At the HSE06 on r²SCAN geometries level, an O atom (bonded to 3 In and 1 Zn; 3.63 Å from the defect) at an O vacancy (charge 0; the missing O was bonded to 2 Ga and 1 Zn; nearest metals Zn at 1.5 Å, Ga at 1.5 Å, Ga at 2.6 Å, In at 3.3 Å and In at 3.8 Å) in low-density non-crystalline InGaZnO₄ (mass density 5.24 g/cm³) (remark: such values missed their lab check; a learned potential made the glass; includes a lasting rearrangement of the glass) shows a quadrupole coupling C_Q of ¹⁷O of 3.79 MHz.